According to r²SCAN, orthorhombic RhY₈Se₇ (#65) has a formation energy of -1.88 eV/atom.

At the r2SCAN+rVV10 level, orthorhombic TaNaN₂ (#59) shows a formation energy of -1.11 eV/atom.

At the r²SCAN level, orthorhombic NiSrLi₂K₂As₂S₂ (#51) shows a formation energy of -1.15 eV/atom.

According to r²SCAN, orthorhombic Mo₂Zr₃₄O₃₇ (#38) has a formation energy of -2.81 eV/atom.

According to HSE, orthorhombic Mo₃In₂O₁₂ (#60) has a formation energy of -1.89 eV/atom.

According to r²SCAN, V3ReFeSb (Amm2) has a formation energy of -0.19 eV/atom.

According to r2SCAN+rVV10, monoclinic K₃SbO (#8) has a formation energy of -1.08 eV/atom.

According to r²SCAN, tetragonal AlPt₂Ti₂Sb (#115) has a formation energy of -0.98 eV/atom.

According to r²SCAN, LiAgAl6 (Fm-3m) has a formation energy of -0.01 eV/atom.

At the r2SCANh level, Cu12Hg5BeIn12S30 (P1) shows a formation energy of -0.61 eV/atom.

According to r²SCAN, monoclinic FeSi₁₆C₁₅ (#8) has a formation energy of -0.14 eV/atom.

At the r²SCAN level, monoclinic MoZr₂Hf₂C₅ (#12) shows a formation energy of -0.81 eV/atom.

At the GGA-PBEsol level, La3Mg3Ni2Zn (P-62m) shows a formation energy of -0.23 eV/atom.

According to r²SCAN, Mg4HfRh6As6 (Im-3m) has a formation energy of -0.68 eV/atom.

According to r²SCAN, hexagonal Mo₂Ta₃Si₂N₈ (#194) has a formation energy of -1.03 eV/atom.

According to r2SCAN+rVV10, GdZn2CoN16H32Cl8 (P2/m) has a formation energy of -0.51 eV/atom.

According to r2SCANh, tetragonal Cd₁₅PdGe₈Si₈P₃₂ (#82) has a formation energy of -0.23 eV/atom.

According to r²SCAN, rhombohedral Ti₇Mg₂₀O₂₆ (#160) has a formation energy of -2.83 eV/atom.

According to r²SCAN, tetragonal RuZrBaGeO (#129) has a formation energy of -1.50 eV/atom.

According to r²SCAN, Zn3Au2O6 (Cccm) has a formation energy of -0.88 eV/atom.

According to HSE06+D3, monoclinic SnGa₈Mg₇Se₁₂S₈ (#6) (spin-restricted) has a formation energy of -1.06 eV/atom.

According to r2SCAN+rVV10, orthorhombic Mo₃N₅ (#63) has a formation energy of -0.33 eV/atom.

At the r²SCAN level, WB4 (P63/mmc) shows a formation energy of -0.24 eV/atom.

According to r2SCAN+rVV10, CsHf8N10 (R3m) has a formation energy of -1.82 eV/atom.